{"compound": "FeCoPtNi", "space_group": "I-4m2, No. 119", "method": "r2SCAN", "a [Å]": 3.708, "cell length c [Å]": 7.149}
{"compound": "m-LaNbO4", "system": "Hf_Nb, substituted fraction x = 1/4", "method": "r²SCAN+D3(BJ)", "total spin magnetic moment of the cell [Bohr magnetons]": 1, "max. atomic spin moment ms [Bohr magnetons]": 0.277}
{"compound": "TaNb3Ni12", "space_group": "Immm, No. 71", "method": "MACE-MPA-0 (machine-learned potential)", "atomic volume [Å³ per atom]": 12.5}
{"compound": "Pd20AgAu3", "space_group": "I4/mmm, No. 139", "method": "HSE06", "remark": "doubtful: it includes the strain energy of another functional's geometry", "enthalpy of formation [eV/atom]": -0.04}
{"compound": "In5AlP2As4", "space_group": "P3m1, No. 156", "system": "Ti_In (site 2 of 5), 5% Ti substitution", "method": "r2SCAN", "a [Å]": 4.198, "cell length c [Å]": 20.80, "average of the 4 shortest interatomic distances from the doping site [Å]": 2.515, "relative variation of the volume per atom [%]": -0.513}
{"compound": "Hf5Se4", "space_group": "I4/m, No. 87", "system": "(110) surface, slab thickness = 7.3 Å", "method": "PET-MAD-S 1.6 (machine-learned potential)", "γ_surf [J/m2]": 0.73}
{"compound": "K3NiO2", "space_group": "P4_12_12, No. 92", "system": "Ni_i (q = 0), calculated in a cell of 24 atoms", "method": "HSE06", "calculated electronic gap between occupied and empty levels [eV]": 1.682, "total spin magnetic moment of the cell [Bohr magnetons]": 4, "max. atomic spin moment ms [Bohr magnetons]": 0.929}
{"compound": "MgZnSe2", "space_group": "Pmn2_1, No. 31", "method": "vdW-DF-cx", "hole conductivity effective mass (directional harmonic mean) [m_e]": 0.369}
{"compound": "Hf7ZrSi8", "space_group": "Cm, No. 8", "method": "optB88-vdW", "remark": "doubtful: it includes the strain energy of another functional's geometry", "energy relative to the composition-weighted average of HfSi and ZrSi in their Pnma forms [meV per atom]": 0.112}
{"compound": "IrPTe", "space_group": "Pbca, No. 61", "method": "r2SCAN", "atomic volume [Å³ per atom]": 18.9}
{"compound": "TaWSi4", "space_group": "C2/m, No. 12", "system": "Ge_Si (next to 5 Si, 4 Ta and 1 W), substituted fraction x = 1/24", "method": "rev-vdW-DF2", "N(E) within ~0.4 eV of EF [states/eV per atom]": 0.247}
{"compound": "CoPt3Ni2", "space_group": "C2/m, No. 12", "system": "V_Ni (q = 0) (site 3 of 3), pure-element reservoirs, 36-atom supercell", "method": "SevenNet-0 (machine-learned potential)", "formation energy E_f [eV]": 1.02}
{"compound": "rhombohedral InSe", "experiment": "band gap = 1.25 eV (γ, single crystal, 298 K, PL peak energy, exfoliated multilayer flake about 20 nm thick, photoluminescence)", "method": "optB88-vdW", "calculated largest gap near EF [eV]": 0.291, "calculated electronic gap between occupied and empty levels [eV]": 0.291}
{"compound": "Y6BSe3S2", "space_group": "C2/m", "system": "(010) surface, 11.7 Å film", "method": "r2SCAN", "calculated band gap Eg [eV]": 0.00}
{"compound": "Hf3Ti3GeSi2", "space_group": "P-62m", "system": "(10-10) surface, 6.0 Å film", "method": "r2SCAN", "N(E) within ~0.2 eV of EF [states/eV per atom]": 1.310}
{"compound": "RhPtCu2", "space_group": "Cm", "system": "Au substituting for Pt, 1 in 9", "method": "r2SCAN", "N(E) within ~0.4 eV of EF [states/eV per atom]": 0.923}